When an In atom (neighbours O at 2.07, 2.07, 2.07, 2.18 and 2.25 Å; nearest metal Ga at 2.96 Å; 6.23 Å from the defect) at an O vacancy holding one H (charge 0; as H on metal; the missing O was bonded to 2 In and 2 Zn; nearest metals Zn at 1.7 Å, Zn at 1.7 Å, In at 2.7 Å, Ga at 3.0 Å and In at 3.2 Å) in a-InGaZnO₄ cooled at a rate of 270 × 10¹² K/s is calculated with r2SCAN (remark: a learned potential made the glass; the structure isn't a minimum in HSE06; it may ionize in a larger cell; this form is never the stable one in HSE06), the site-projected s spin magnetisation (PAW sphere) is 0.003 electrons, the p-projected spin density integrated over the atomic PAW sphere is 0.001 electrons and the spin-up minus spin-down d occupation in the atom's PAW sphere is 0.001 electrons.